compound & space group & case & method & remark & result \\
\hline
BaSc2Te4 & Pnma & I on Te's site, site 4c at 0.3 0.25 0.85 & DFT-HSE06 & - & (1+/0) thermodynamic transition level above the valence band edge 1.02 eV; (1+/0) thermodynamic transition level below the conduction band edge 0.02 eV \\
BiGaAl2S6 & C2/c, no. 15 & - & r2SCAN+rVV10 & - & electron affinity of the monolayer 3.56 eV; layer thickness z_max − z_min from atomic coordinates 3.01 angstrom; bulk interlayer spacing 5.81 angstrom; shortest interatomic distance between layers 3.39 angstrom \\
B0.969Ga0.031N & F-43m & random alloy & DFT-r2SCAN & - & V/N 6.0 Å³/atom \\
Mg2Pt & I4/mcm & dilute Si solute & DFT-r2SCAN & it replaces Mg; with a chemical potential of -0.34 eV for the replaced atom & enthalpy of solution from the pure element 0.31 eV \\
SmBr3 & Cmcm & (010) surface, ending in Br over 2 Br, from the bulk band edges & DFT-HSE06 & 4f levels left out & electron affinity χ 3.80 eV \\
InAsS3 & Pnma, no. 62 & sulfur-on-arsenic antisite defect (S_As), in the growth that favours it most & r2SCAN+rVV10 with HSE06 band edges & - & formation energy (EF = Eg/2) 0.90 eV \\
InGa7O12 & P-1 & N on O's site, site 2i at 0.46 0.19 0.97, in the growth that favours it most & r2SCAN with HSE06 band edges & - & formation energy at the VBM for charge state +1 1.88 eV; formation energy at the VBM for charge state 0 2.98 eV; formation energy at the VBM for charge state -1 4.74 eV \\
GaAs1−xNx (x = 0.073) & F-43m, no. 216 & disordered solid solution & DFT-r2SCAN & - & V/N 21.7 Å³/atom \\
Ba2SrWO6 & C2/m & La on Sr's site, in the growth that favours it most & r2SCAN with HSE06 band edges & further charges may be stable & formation energy (EF = Eg/2) -1.55 eV \\
Hg2ZnTe3 & Cc & Zn vacancy & r2SCAN+rVV10 with HSE06 band edges & - & (0/1−) thermodynamic transition level above the valence band edge 0.01 eV; (0/1−) thermodynamic transition level below the conduction band edge 0.65 eV; (1−/2−) thermodynamic transition level above the valence band edge 0.06 eV; (1−/2−) thermodynamic transition level below the conduction band edge 0.60 eV \\
Co9Si4B2 (0 0 1) & I-42m, no. 121 & top layer CoB2, then 2 Si & DFT-r2SCAN & - & electron work function 4.92 eV \\
Zn3(AsO4)2 & P21/c, no. 14 & oxygen-site vacancy (V_O), site 4e at 0.28 0.64 0.47 & DFT-HSE06 & further charges may be stable & (2+/0) thermodynamic transition level above the valence band edge 2.29 eV; (2+/0) thermodynamic transition level below the conduction band edge 2.09 eV \\
Cd3SeS2 & Fdd2, no. 43 & sulfur-on-cadmium antisite defect (S_Cd), site 16b at 0.01 0.08 0.5 & r2SCAN+rVV10 with HSE06 band edges & - & luminescence band width at 300 K for capture of an electron by the defect with charge +1 0.45 eV \\
chalcopyrite Ga0.5Al0.5As & - & arsenic-on-aluminum antisite defect (As_Al), in the growth that favours it most & r2SCAN with HSE06 band edges & further charges may be stable & formation energy at the VBM for charge state +2 0.07 eV; formation energy at the VBM for charge state +1 0.54 eV; formation energy at the VBM for charge state 0 1.46 eV; formation energy at the VBM for charge state -1 3.48 eV; formation energy at the VBM for charge state -2 5.49 eV \\
Ba2TiS4 (1 0 -1) & P21/m, no. 11 & top layer Ba, then S & r2SCAN+rVV10 & - & surface energy 0.41 J m-2 \\
BiIn3S4 & Cc, no. 9 & bismuth-on-indium antisite defect (Bi_In), site 4a at 0.03 0.39 0.78, in the growth that favours it most & r2SCAN+rVV10 with HSE06 band edges & further charges may be stable; From another starting structure this defect rearranged the whole cell, so a lower form exists, its energies are upper limits, and its levels may be wrong & formation energy at the VBM for charge state +2 -0.92 eV; formation energy at the VBM for charge state +1 -0.08 eV; formation energy at the VBM for charge state 0 0.65 eV \\
Sr2In2O5 & C2/m, no. 12 & native indium interstitial (In_i), in the growth that favours it most & r2SCAN with HSE06 band edges & - & formation energy at the VBM for charge state +3 -3.68 eV; formation energy at the VBM for charge state +1 1.90 eV; formation energy at the VBM for charge state 0 4.90 eV \\
LaPd4In2 & I4/mmm & (110) surface, ending in Pd over 2 In and, on the other side, ending in LaPd2 over Pd & DFT-r2SCAN & - & averaged surface energy E_surf 1.11 J m-2; tensile surface stress averaged over both faces and all in-plane directions 1.7 N/m \\
ZrNiBi & F-43m, no. 216 & isolated Sn solute atom & DFT-r2SCAN & it replaces Bi & enthalpy of solution at saturation -0.43 eV; volume difference relative to the pure host -4.2 Å³ per solute atom \\
Ag2MgSiS4 & I-4, no. 82 & silicon-site vacancy (V_Si) & r2SCAN with HSE06 band edges & further charges may be stable & (3−/4−) thermodynamic transition level above the valence band edge 2.54 eV; (3−/4−) thermodynamic transition level below the conduction band edge 0.39 eV \\
LaB3O6 (1 0 -1) & C2/c, no. 15 & top layer 2 O, then B, from the bulk band edges & DFT-r2SCAN & - & IP 6.88 eV \\
Sr0.167Ba1.833Ti6O13 & C2/m, no. 12 & disordered solid solution & r2SCAN+U & - & enthalpy of mixing 0.2 meV/atom; interaction parameter Ω 0.033 eV per shared site; net spin magnetic moment per atom 0.00 Bohr magnetons per atom; crystal density 4.70 g/cm^3; V/V_Vegard − 1 0.0 % \\
ErMoO4Cl & C2/m, no. 12 & self-trapped electron polaron & DFT-r2SCAN & - & polaron binding energy 0.76 eV; depth of the level below the bottom of the conduction band 2.01 eV; energy cost of the lattice distortion 1.25 eV; barrier height for site-to-site hopping 0.52 eV \\
C8H10K2N2Zn (0 1 0) & C2/c, no. 15 & top layer 2 H, then a half layer of H and 2 C, from the bulk band edges & DFT-HSE06 & - & electron affinity χ 0.18 eV \\